DFT results

formula  space group  system  method  result
rock-salt HfC  Fm-3m  +2% uniaxial strain along [001]  DFT (PBE)  lowest Γ-point phonon frequency excluding acoustic modes (imaginary reported as negative) 368.5 cm-1
rock-salt CdTe  Fm-3m  -  DFT-LDA  N(E) within ~0.2 eV of EF 0.447 states/eV per atom; mean Fermi speed 6.155 10⁵ m/s